First-principles data

amorphous Si₃N₄, surface groups: 4.3 NH₂/nm² + 4.3 NH/nm², MoO2Cl2 adsorbed on a full inhibitor layer of 1,2,4-triazole (bound by triazole + NH2* → C2H2N3* + NH3; 3.4 per nm²), less one molecule per cell,, slab cell with a surface area of 1.16 nm² by HSE06-D3(BJ)//r2SCAN+rVV10 (remark: not checked against measurements; one patch of a glass that a learned potential made; the slab has a lower form) => molecular adsorption energy (negative if bound) -1.44 eV
bare Ru(0001), (cyclopentadienyl)tris(dimethylamido)hafnium adsorbed on a full inhibitor layer of butanoic acid (bound by nPrCOOH → C4H7O2* + ½ H2; 6.3 per nm²), 1.57 nm² cell by rev-vdW-DF2//r2SCAN+rVV10 (remark: not checked against measurements) => molecular adsorption energy (negative if bound) -0.53 eV
a-SiO₂ with an OH site density of 4.1 sites/nm², bis(ethylcyclopentadienyl)ruthenium adsorbed on a full inhibitor layer of (dimethylamino)trimethylsilane (bound by SiMe3(NMe2) + H* → SiC3H9* + C2H7N; 2.8 per nm²), less one molecule per cell,, slab cell with a surface area of 1.45 nm² by rev-vdW-DF2//r2SCAN+rVV10 (remark: not checked against measurements; one patch of a glass that a learned potential made; the slab has a lower form) => molecular adsorption energy (negative if bound) -0.68 eV
clean molybdenum (110) surface, tetrakis(dimethylamido)zirconium adsorbed, slab cell with a surface area of 1.12 nm² by RPBE//r2SCAN+rVV10 (remark: not checked against measurements; crowded by its periodic images) => molecular adsorption energy (negative if bound) -0.20 eV